First-principles data

Q: What does DFT (PBEsol) give for Cd3Hg5Be2S2Te8 [Pm]?
A: The Cd4BeSTe4–Hg4BeSTe4 mixing energy (R3m endmembers as reference) is -2.017 meV atom⁻¹.

Q: What does r²SCAN+SOC give for CdHg3BeSTe4 [Pm] (remark: doubtful: it includes the strain energy of another functional's geometry)?
A: The Cd4BeSTe4–Hg4BeSTe4 mixing energy (R3m endmembers as reference) is 6.790 meV atom⁻¹.